Calculations on BaTa36Re10P4 (P4/mmm) with r2SCAN+rVV10 yield a ρ of 15.99 g/cm³, a ΔE vs. competing phases of 60 meV atom⁻¹, a cohesion energy of 8.18 eV atom⁻¹ and a total density of states (TDOS) at E$_F$ of 0.51 per eV per atom. Calculations on Ti$_8$Ir$_4$PtAu$_3$Zn$_2$ (Amm2) with DFT-r2SCAN yield a ρ of 12.23 g/cm³, a ΔE vs. competing phases of 93 meV atom⁻¹, a cohesion energy of 5.35 eV atom⁻¹ and a total density of states (TDOS) at E$_F$ of 0.57 per eV per atom.